Formula	Symmetry	Case	Method	Energy of formation [eV per atom]	observed
Au4TlPbSb2	Pm, no. 6	-	DFT (PBEsol)	-0.02	-
Pb3HfSiS7	P-3, no. 147	-	r2SCAN+rVV10	-0.92	-
fcc YH2	-	-	DFT (r2SCAN)	-0.80	formation enthalpy = -225 kJ/mol
Ti2Nb12Cu	I4/mmm	-	DFT (r2SCAN)	-0.01	-
rock-salt CsBr	-	ISPIN = 1	DFT (r2SCAN)	-2.02	CsBr (Pm-3m): formation enthalpy = -395 kJ/mol (298 K)
CuBS2	I-42d	-	DFT (r2SCAN)	-0.45	-
B33 ZrPt	-	-	DFT (PBEsol)	-1.10	formation enthalpy = -190 kJ/mol
infinite-layer SrCuO2	-	-	DFT (r2SCAN)	-1.93	-
Sr(OH)2·H2O	Pmc21, no. 26	-	DFT (r2SCAN)	-1.64	formation enthalpy = -302.3 kcal/mol for Sr(OH)2(H2O) (298 K)
MgTiPt2	Fm-3m, no. 225	-	DFT (PBEsol)	-0.83	-
TaTe	P63/m, no. 176	-	optB86b-vdW	-0.06	-
Pd3P2S8	P-3m1, no. 164	-	HSE06+D3	-0.38	-
NaZnInTe3	P21, no. 4	-	DFT (r2SCAN)	-0.67	-
LiBe2O2	R-3m, no. 166	-	r2SCAN+rVV10	-2.14	-
Ba2CdO3	Immm	-	DFT (r2SCAN)	-2.23	-
A15 Mo3Ge	Pm-3n, no. 223	-	DFT (r2SCAN)	-0.15	formation enthalpy = -21 kJ/mol
AgCu2S2	P-421m, no. 113	-	DFT (PBEsol)	-0.14	-
LuVN2	P63/mmc, no. 194	-	DFT (r2SCAN)	-1.50	-
NaVO2(OH)2	Pc, no. 7	-	DFT (r2SCAN)	-1.88	-
BiBr2Cl	C2/m, no. 12	-	r2SCAN+D4	-0.94	-
Ag2IrBr6	P-31m, no. 162	-	vdW-DF3-opt2	-0.28	-
Li3Mg3GaPb2	P-62m, no. 189	-	DFT (r2SCAN)	-0.27	-
MgAl2Te2Se2	R-3m, no. 166	-	r2SCAN+rVV10	-0.93	-
LaWN3	R3m, no. 160	-	DFT (r2SCAN)	-1.20	-
ThCr2Si2-type BaPd2As2	-	-	DFT (r2SCAN)	-0.83	-
Pb2SnBr6	C2/m	-	r2SCAN+rVV10	-0.97	-
Hf3Zr3RuBi2	P-62m	-	DFT (r2SCAN)	-0.42	-
MoAl	P4/mmm	-	DFT (r2SCAN)	-0.08	-
Na2Sn2O5	Cmcm	-	DFT (r2SCAN)	-1.87	-
Na2UTiO6	P21/c, no. 14	-	DFT (r2SCAN)	-2.95	-
MoMnRuRh	P4mm, no. 99	-	DFT (r2SCAN)	-0.14	-
KCuZrSe3	Cmcm, no. 63	-	DFT (r2SCAN)	-1.33	-